Simulation summary

According to transition-state theory on HSE06-D3(BJ)//r2SCAN+rVV10 with a CCSD(T) cluster correction, the reaction N-H* + SiH3(NiPr2) → N-SiH2(NiPr2)* + H2 (first ligand exchange) on β-Si3N4(0001) slab with 6.0 NH2 and 6.0 NH surface sites per nm² (slab area 1.50 nm² per cell) (remark: r2SCAN+rVV10 missed its lab check on barriers; a higher saddle may lie on the way) has a log10 of the rate constant (s⁻¹) for reaction from the adsorbed state at 100 °C of -7.9, a log10 of the rate constant (s⁻¹) for reaction from the adsorbed state at 200 °C of -3.7, a log10 of the rate constant (s⁻¹) for reaction from the adsorbed state at 300 °C of -1.0 and a log10 of the rate constant (s⁻¹) for reaction from the adsorbed state at 400 °C of 0.9.